amorphous SiO2 with 4.1 OH per nm², reaction O-H* + MoCl5 → O-MoCl4* + HCl at a full inhibitor layer of butyltrihydroxysilane (bound by Si(nBu)(OH)3 + H* → SiC4H11O2* + H2O; 2.8 per nm²), less one molecule per cell,, 1.45 nm² cell / r2SCAN+rVV10 (remark: not checked against measurements; one patch of a glass that a learned potential made; the slab has a lower form) / ETS relative to the separated reactants: -0.16 eV / activation energy from the adsorbed state: 1.24 eV / ΔETS = ETS(with inhibitor) − ETS(without inhibitor), best site on each surface: 0.25 eV / energy of the adsorbed products relative to the separated reactants: -0.39 eV / ΔEr for non-interacting reactants going to non-interacting products: 0.10 eV
clean Ru(0001), reaction Ru(chd)(CO)3 → C9H7O3Ru* + H* (by C-H scission; Ru(chd)(CO)3 = tricarbonyl(1,3-cyclohexadiene)ruthenium) at a full inhibitor layer of pyridine (bound by pyridine → pyridine*; 2.5 per nm²), surface cell area 1.57 nm² / r2SCAN+rVV10 (remark: not checked against measurements; the inhibitors move aside, over an unknown barrier) / ETS relative to the separated reactants: 0.97 eV / activation energy from the adsorbed state: 1.69 eV / ΔETS = ETS(with inhibitor) − ETS(without inhibitor), best site on each surface: 3.95 eV
amorphous Si3N4 with 4.3 NH2 and 4.3 NH per nm², reaction N-H* + Ru(EtCp)2 → N-Ru(EtCp)* + EtCpH (Ru(EtCp)2 = bis(ethylcyclopentadienyl)ruthenium) at a full inhibitor layer of CF3COOH (bound by CF3COOH + NH2* → C2O2F3* + NH3; 3.4 per nm²), 1.16 nm² cell / optB88-vdW//r2SCAN+rVV10 (remark: not checked against measurements; its edge-sharing tetrahedra may be unusually reactive; one patch of a glass that a learned potential made; the slab has a lower form) / ETS relative to the separated reactants: 2.97 eV / activation energy from the adsorbed state: 3.93 eV / ΔETS = ETS(with inhibitor) − ETS(without inhibitor), best site on each surface: 1.68 eV / energy of the adsorbed products relative to the separated reactants: 1.75 eV / ΔEr for non-interacting reactants going to non-interacting products: 2.21 eV
amorphous Al2O3 with 7.2 OH per 100 Å² of surface, reaction O-H* + AlMe3 → O-AlMe2* + CH4 (AlMe3 = trimethylaluminium) at a full inhibitor layer of (dimethylamino)trimethylsilane (bound by SiMe3(NMe2) + H* → SiC3H9* + C2H7N; 2.7 per nm²), less one molecule per cell,, surface cell area 1.11 nm² / ωB97M-V//r2SCAN+rVV10 (remark: not checked against measurements; one patch of a glass that a learned potential made; the slab has a lower form) / ETS relative to the separated reactants: -1.52 eV / activation energy from the adsorbed state: 0.30 eV / ΔETS = ETS(with inhibitor) − ETS(without inhibitor), best site on each surface: -0.19 eV / energy of the adsorbed products relative to the separated reactants: -3.71 eV / ΔEr for non-interacting reactants going to non-interacting products: -3.44 eV